Simulation summary

compound, case, functional, remark, "mean ICOHP in the starting surface of the aluminum–nitrogen back bonds that remain intact, surface Al subsequently bonded to 1 added F [eV]", "mean ICOHP of the intact Al–N back bonds after modification, for surface Al bonded to 1 added F [eV]"
"initially bare AlN(10-10), after adsorbing 3.2 HF per nm²", 0.93 nm² cell, r2SCAN+rVV10, from a provisional projection, -6.41, -5.41